Computed values

CoNiSi₂ (001) surface [P2₁], 8.8 Å film
functional: PBE
vacuum work function: 4.68 eV

IrCuAl₂, film with its surfaces parallel to the (110) planes, about 8 Å thick, with Ta for the outermost Al
functional: PBE
vacuum work function: 4.30 eV

TiAlO₃ (11-20) surface [R-3], 7.4 Å film
functional: PBE
vacuum work function: 3.63 eV

ordered Ta₀.₅Nb₀.₅C (11-20) surface [P-6m2], 3.7 Å film
functional: r²SCAN
remark: doubtful
vacuum work function: 4.00 eV

MnFeNi (11-20) surface [P3m1], 3.6 Å film
functional: PBE
remark: doubtful
vacuum work function: 4.44 eV

ZrSi₂ (110) surface [Cmcm], 14.3 Å film
functional: PBEsol
vacuum work function: 3.16 eV
measured: ZrSi2 (Cmcm): work function 3.95 eV

InAlCO [P3m1], (11-20) surface, 6.8 Å film
functional: PBEsol
remark: doubtful
vacuum work function: 4.68 eV

CuSe2 [Pnnm], (100) surface, 12.7 Å film
functional: r²SCAN
vacuum work function: 5.23 eV